Simulation summary

SevenNet-0 (machine-learned potential) run on cubic TaNb6In (Pm-3) finished: E_f = 0.01 eV per atom
HSE06 run on TiMoGeC3 (P3m1), on the lattice of TiMoSiC3 finished: electronic DOS in a window of about ±0.4 eV centered on the Fermi energy = 0.105 states/eV per atom
PBEsol run on tetragonal FrLiHgS2 (I-4m2) finished: bulk elastic modulus = 29 GPa
r2SCAN run on rhombohedral InGa3AsP3 (R3m) finished: calculated direct gap Eg,dir = 1.233 eV
HSE06 run on Cu2MnSiSe4 (I-42m), -0.8% biaxial strain in the (001) plane finished: net spin moment = 0.62 μ_B/atom
r2SCANh run on orthorhombic In3Al2P3As2 (Imm2) finished: calculated E_gap = 1.75 eV
PBEsol run on Na2MgZrS4 (P2/m) finished: calculated direct gap Eg,dir = 1.014 eV
r2SCAN+rVV10 run on rhombohedral LaYS2 (R-3m) finished: electronic DOS in a window of about ±0.2 eV centered on the Fermi energy = 0.487 states/eV per atom, mean carrier speed at the Fermi energy = 6.543 10⁵ m/s, ħω_p (directional average) = 5.673 eV, free-carrier plasma energy in the ab plane = 5.614 eV, c-axis Drude plasma frequency = 5.788 eV, direction-averaged resistivity scaling figure of merit (ρ0λ) = 12.37 10⁻¹⁶ Ω m²